crystal & space group & case & theory & remark & average electron effective mass [m_0] \\
\hline
rhombohedral Lu6MoO12 & R-3 & - & DFT (LDA) & doubtful & 2.37 \\
BaHOBr & P6₃mc & - & DFT (LDA) & - & 0.36 \\
fcc xenon & - & - & r2SCAN+D3(BJ) & - & 0.40 \\
MgHg₃S₂Se₂ & Fmm2 & - & DFT-r2SCAN & - & 0.07 \\
C₁₀H₁₄O₄Pt & P-1 & - & r2SCAN+rVV10+SOC & - & 2.49 \\
FrK₂Ag₃Sb₂ & R-3m & - & DFT-PBEsol & - & 0.22 \\
CaSnO₂ & Pmmn & - & mBEEF & - & 0.42 \\
RaAs2O6 & P-31m & - & DFT-r2SCAN & - & 0.41 \\
thiourea (CH4N2S) phase VI & Pnma & - & r2SCAN+D3(BJ) & - & 1.87 \\
Al4SbAs3 & Amm2 & - & WC & - & 0.13 \\
CsKSe & P4/nmm & at the lattice parameters of CsTlSe & DFT-PBEsol & - & 0.27 \\
C₁₂H₁₂As₂S₂ & P-1 & 3 GPa & rVV10 & - & 0.99 \\
C₆H₂Cl₂O₄ & P2₁/c & -1% isotropic strain within the (001) plane & r2SCAN+D3(BJ) & - & 2.92 \\
C12H8AuN5O3 & C2 & +0.75% biaxial strain in the (001) plane & r2SCAN+D4+SOC & doubtful & 3.65 \\
In₂Ga₃Al₃Sb₈ & P3m1 & - & DFT-HSE06 & - & 0.08 \\
Ga2AlB2As5 & R3m & R3m order with 30% unlike pairs & MGGAC & - & 0.23 \\
Zn4S2SeTe & P3m1 & -2% uniaxial strain along [0001] & DFT-r2SCAN & - & 0.18 \\
Hf2NbVO8F2 & Cm & at 2 GPa & DFT-PBEsol & doubtful & 2.17 \\
Sc2GeO5 & C2/c & +2% uniaxial strain along [010] & WC & - & 0.91 \\
AgNCO & R3m & at the lattice parameters of NaNCO & DFT-PBEsol & - & 0.69 \\
B₄SbAsP₂ & Pm & - & DFT-HSE06 & - & 0.30 \\
ZnBH₅ & C2/c & - & DFT-PBEsol & - & 0.48 \\
Cs₂SiS₃ & C2/m & - & DFT-PBEsol & - & 1.50 \\
magnesium metasilicate ilmenite & - & -4.5% [1-100] uniaxial strain & DFT-PBEsol & - & 0.40 \\